Computed values

TiTaNb5N7 (I4mm), at 2 GPa / GGA-PBE / volume per atom 10.6 Å³/atom
Ge7Sn (Amm2) / GGA-PBEsol (remark: doubtful) / density of states within about 0.2 eV of the Fermi energy 0.043 states/eV per atom
wurtzite cuprous chloride (P63mc), +2% strain along [1-100], no Poisson relaxation / GFN1-xTB (tight binding) / strain energy per atom 1.962 meV per atom / uniaxial stress σ (positive in tension) 1.494 GPa
Fe2IrPd (P4/mmm), biaxially strained by +0.8% in the (001) plane / PET-OMat-S (machine-learned potential) / strain energy per atom 0.998 meV per atom / mean in-plane stress (negative in compression) 1.427 GPa